Computed values

At the HISS level, a hydrogen–carbon defect pair (H_i–C_O) in monoclinic hafnium oxide (O site in a shell of 3 Hf, mean radius 2.08 Å, charge states +3 and +2 with net moments of 0 μB and 1 μB respectively, the +2 state being metastable) (remark: it has rearranged away from the named sites; one charge is never the lowest (negative U); from an extrapolated curve; such barriers missed their lab check, and real ones can be far lower) shows a classical electron trapping barrier from configuration-coordinate potential energy curves, defect charge +3 before capture of 0.02 eV.